First-principles data

compound, space group, theory, remark, result
cubic Cs2BaSrF6, Fm-3m, WC, doubtful, hole mass (harmonic mean over directions) 1.433 m_e
cubic Li4AuCl3, Pm-3m, LDA, -, hole mass (harmonic mean over directions) 0.823 m_e
tetragonal Na2MgCdAs2, P-4m2, mBJ, -, hole mass (harmonic mean over directions) 0.353 m_e
orthorhombic RbCa3ZnPAs2, Pmm2, mBEEF, -, hole mass (harmonic mean over directions) 0.865 m_e
rhombohedral Sr4As2HBr, R-3m, MS1, -, hole mass (harmonic mean over directions) 0.911 m_e
orthorhombic YSbO4, Cmmm, LMBJ, -, hole mass (harmonic mean over directions) 2.721 m_e
orthorhombic CaMgSeS, Amm2, r2SCAN, doubtful, hole mass (harmonic mean over directions) 0.499 m_e
tetragonal Mg2GeSiSb4, I-4, LDA, -, hole mass (harmonic mean over directions) 0.128 m_e
orthorhombic Li2CdSnTe2Se2, Fmm2, TASK, doubtful, hole mass (harmonic mean over directions) 0.806 m_e
CdAlBiSe, R3m, TASK, -, hole mass (harmonic mean over directions) 0.146 m_e
rhombohedral CoTaO3, R-3, PBEsol, doubtful: the gap is so narrow that the bands may be inverted, hole mass (harmonic mean over directions) 6.484 m_e
monoclinic Na3AgBr3I, Cm, PBEsol, doubtful, hole mass (harmonic mean over directions) 2.989 m_e
tetragonal La2ZnO4, I4/mmm, PBEsol+SOC, -, hole mass (harmonic mean over directions) 0.728 m_e
Cu2TeF6, P-31m, r2SCAN, -, hole mass (harmonic mean over directions) 2.058 m_e
In2AlGaS4, Cm, LDA, -, hole mass (harmonic mean over directions) 0.430 m_e; energy of mixing from InAlS2 and InGaS2 in the Ima2 structure 1.721 meV/atom
orthorhombic KTlAgTaSe4, I222, r2SCAN, -, hole mass (harmonic mean over directions) 0.962 m_e